Calculations on gaseous VO(OiPr)3 (name: triisopropoxooxovanadium) with ωB97X-D3(BJ) yield a shortest V-O distance (center to ligand) of 1.564 Å, a longest V-O distance (center to ligand) of 1.754 Å, a smallest O-V-O angle of 109 degrees and a largest O-V-O angle of 110 degrees.